DFT results

- EuAuSb in P63/mmc: HSE06, corrected for spin-orbit coupling E_form -0.98 eV atom⁻¹
- Ca10Ge16B6O51 in Pba2: revPBE+D3 E_form -2.21 eV atom⁻¹